First-principles data

A neutral arsenic vacancy defect (Vac_As) (site 3 of 3) in trigonal In5AlAs6 [P31m] (36-atom cell, from the pure elements) was studied in r²SCAN (remark: doubtful), where its formation energy equals 2.77 eV. Neutral interstitial carbon (C_i) in monoclinic CaY2Rh9 [C2/m] (36-atom cell, from the pure elements) was studied in r2SCAN+D3(BJ)-ATM, where its formation energy equals 1.20 eV. Within HSE, neutral silicon on the rhodium site (Si_Rh) (next to 6 Rh, 2 Si and 4 Ti) in orthorhombic Ti2Rh5Si [Pbam] (32-atom cell, from the pure elements) (remark: doubtful: it includes the strain energy of another functional's geometry) is found to have a formation energy of 1.08 eV. Neutral aluminum on the gallium site (Al_Ga) in monoclinic Li3AlGa2O6 [C2/m] (36-atom cell, from the pure elements) was studied in PBEsol+D3 (remark: doubtful: it includes the strain energy of another functional's geometry), where its formation energy equals -2.84 eV. Within r2SCAN+D3(BJ), neutral niobium on the hafnium site (Nb_Hf) (site 1 of 3) in triclinic Hf3Ta3NbC7 [P1] (28-atom cell, from the pure elements) is found to have a formation energy of 1.06 eV. Within MACE-MPA-0 (machine-learned potential), neutral silicon on the cobalt site (Si_Co) in ThCr2Si2-type LaCo2Si2 (25-atom cell, from the pure elements) is found to have a formation energy of 0.92 eV. A neutral rhodium vacancy defect (Vac_Rh) (site 3 of 3) in orthorhombic Rh5PtAl6 [Cmmm] (36-atom cell, from the pure elements) was studied in vdW-DF (remark: doubtful: it includes the strain energy of another functional's geometry), where its formation energy equals 1.38 eV. Within r2SCAN+D3(BJ)-ATM, a neutral oxygen vacancy defect (Vac_O) (next to 2 Ti) in trigonal Sr3TaTi2O9 [P-3m1] (30-atom cell, from the pure elements) is found to have a formation energy of 6.80 eV. A neutral hafnium vacancy defect (Vac_Hf) (next to 3 C and 1 N) in rhombohedral Hf2CN [R3m] (28-atom cell, from the pure elements) was studied in r²SCAN, where its formation energy equals 5.56 eV. Within HSE, neutral tellurium on the sulfur site (Te_S) (site 1 of 2) in rhombohedral ordered SnS1.5Se0.25Te0.25 [R3m] (24-atom cell, from the pure elements) (remark: doubtful: it includes the strain energy of another functional's geometry) is found to have a formation energy of 0.68 eV. Neutral aluminum on the tungsten site (Al_W) in orthorhombic Al2MnWO8 [Cmmm] (48-atom cell, from the pure elements) was studied in r2SCAN+rVV10, where its formation energy equals 3.18 eV. A neutral Hf vacancy (site 1 of 2) in Hf2Zr2MoC5 [R3m] (30-atom cell, from the pure elements) was studied in PET-OMAD-S (machine-learned potential), where its formation energy equals 9.39 eV. Neutral platinum on the indium site (Pt_In) (3-fold site) in tetragonal BaPtIn5 [P4/mmm] (28-atom cell, from the pure elements) was studied in PET-MAD-S 1.6 (machine-learned potential), where its formation energy equals 0.46 eV. Neutral ruthenium on the lanthanum site (Ru_La) (site 4 of 8) in triclinic La4RuGa2 [P1] (28-atom cell, from the pure elements) was studied in optB88-vdW (remark: doubtful: it includes the strain energy of another functional's geometry), where its formation energy equals 1.36 eV. Within GGA-PBEsol, a neutral Ir-on-Zn antisite (next to 4 Ir and 6 Zn) in SrIr5Zn7 [C2] (26-atom cell, from the pure elements) is found to have a formation energy of 1.43 eV. A neutral gold vacancy defect (Vac_Au) (4-fold site) in hexagonal SrAu6Ga4 [P-6m2] (33-atom cell, from the pure elements) was studied in HSE (remark: doubtful: it includes the strain energy of another functional's geometry), where its formation energy equals 0.88 eV. A neutral niobium vacancy defect (Vac_Nb) (site 3 of 5) in tetragonal Nb14WZn [P4/mmm] (32-atom cell, from the pure elements) was studied in HSE (remark: doubtful: it includes the strain energy of another functional's geometry), where its formation energy equals 2.37 eV. Within HSE, a neutral phosphorus vacancy defect (Vac_P) (site 3 of 7) in monoclinic Ga4Al4NP7 [Cm] (32-atom cell, from the pure elements) (remark: doubtful: it includes the strain energy of another functional's geometry) is found to have a formation energy of 3.30 eV. A neutral oxygen vacancy defect (Vac_O) (site 3 of 3) in triclinic Ba2LaRuO6 [P-1] (30-atom cell, from the pure elements) was studied in vdW-DF (remark: not the ground state; doubtful: it includes the strain energy of another functional's geometry), where its formation energy equals 4.12 eV. Neutral interstitial oxygen (O_i) in tetragonal SrZn3Ga [I4mm] (25-atom cell, from the pure elements) was studied in r²SCAN, where its formation energy equals -3.12 eV. A neutral manganese vacancy defect (Vac_Mn) in kieserite-type H2MnSeO5 (36-atom cell, from the pure elements) was studied in GGA-PBEsol (remark: not the ground state), where its formation energy equals 2.37 eV. Within PET-OMAD-S (machine-learned potential), neutral zinc on the magnesium site (Zn_Mg) in monoclinic MgIrZn [C2/m] (36-atom cell, from the pure elements) is found to have a formation energy of 0.81 eV. Within GGA-PBEsol, a neutral Ni vacancy in Fe3PtPd2Ni2 [Cm] (32-atom cell, from the pure elements) is found to have a formation energy of 1.86 eV. Within DFT-LDA, a neutral As vacancy (site 1 of 3) in GaAl5P3As3 [Pm] (24-atom cell, from the pure elements) (remark: doubtful: it includes the strain energy of another functional's geometry) is found to have a formation energy of 3.93 eV. Neutral interstitial bismuth (Bi_i) in demicheleite-(Cl) (BiSCl) [Pnma] (24-atom cell, from the pure elements) was studied in rev-vdW-DF2, where its formation energy equals 2.25 eV. A neutral Sc vacancy (12-fold site) in Sc4CoSb [C2/c] (24-atom cell, from the pure elements) was studied in HSE (remark: doubtful: it includes the strain energy of another functional's geometry), where its formation energy equals 2.08 eV. Within r²SCAN, neutral aluminum on the niobium site (Al_Nb) (site 3 of 3) in trigonal Nb3CrAl2C2 [P3m1] (32-atom cell, from the pure elements) is found to have a formation energy of 1.55 eV. Within HSE, a neutral Sc vacancy in Sc2HfNiCu2Al3 [Cm] (27-atom cell, from the pure elements) (remark: doubtful: it includes the strain energy of another functional's geometry) is found to have a formation energy of 3.34 eV. Within GGA-PBEsol, a neutral lead vacancy defect (Vac_Pb) (next to 2 S, 1 Se and 3 Te) in monoclinic ordered PbS0.25Se0.25Te0.5 [P2/m] (32-atom cell, from the pure elements) is found to have a formation energy of 2.22 eV. A neutral C vacancy in Al4CN2O [I-42m] (40-atom cell, from the pure elements) was studied in mBEEF (remark: doubtful: it includes the strain energy of another functional's geometry), where its formation energy equals 4.36 eV. A neutral carbon vacancy defect (Vac_C) (2-fold site) in triclinic H8CdC4N6S4 [P-1] (46-atom cell, from the pure elements) was studied in rev-vdW-DF2, where its formation energy equals 1.82 eV. Neutral iron on the silicon site (Fe_Si) in orthorhombic TiFeSi [Pnma] (24-atom cell, from the pure elements) was studied in BEEF-vdW (remark: doubtful: it includes the strain energy of another functional's geometry), where its formation energy equals 2.66 eV.